{"formula": "NiAl", "sg": "No. 221", "case": "Cr on the Ni site (Cr_Ni)", "xc": "GGA-PBEsol", "local magnetic moment of the Cr defect atom, positive when parallel to the cell's total moment [μB]": 2.10}
{"formula": "CoSi2", "sg": "No. 225", "case": "interstitial Cr (Cr_i)", "xc": "GGA-PBEsol", "local magnetic moment of the Cr defect atom, positive when parallel to the cell's total moment [μB]": 1.07}
{"formula": "Al3Sc", "sg": "No. 221", "case": "Cr on the Al site (Cr_Al)", "xc": "RPBE", "local magnetic moment of the Cr defect atom, positive when parallel to the cell's total moment [μB]": 3.24}